First-principles data

| compound | functional | remark | migration barrier of the pair of substitutional Ti and a vacancy on W sites (along [1-10]) [eV] | migration barrier of the pair of substitutional Ti and a vacancy on W sites (along [11-2]) [eV] | migration barrier of the Ti interstitial or interstitialcy (along [1-10]) [eV] | migration barrier of the Ti interstitial or interstitialcy (along [11-2]) [eV] |
|---|---|---|---|---|---|---|
| Ti diffusion along the Σ3 (111)[1-10] symmetric tilt grain boundary in bcc W | r²SCAN | this method missed its lab check | 1.95 | 1.95 | 1.67 | 1.67 |